DFT results

1. Y$_2$MgVO$_6$ (C2/m): r²SCAN+U spacing between the uppermost valence band and the next one of like spin 1.43 eV
2. Li4CeSm3S8 (R-3m): DFT (r2SCAN) spacing between the uppermost valence band and the next one of like spin 1.81 eV, splitting between the highest spin-up and highest spin-down valence states 1.80 eV